Computed values

H_O in low-density a-InGaZnO4 (5.24 g/cm³), q = -1, H–Zn = 1.57 Å, H–In = 2.09 Å, nearest O at 2.77 Å from H | r²SCAN (remark: a learned potential made the glass; this method's wavenumbers just missed their lab check) | maximum harmonic vibrational wavenumber of H 1687 cm-1 | Bader atomic charge of H -0.41 e